DFT results

revTPSS predicts that AlKSe2 (I4/mcm, tetragonal) ((001) in-plane biaxial strain of +1.2%) has an average volume per atom of 26.7 Å³ per atom.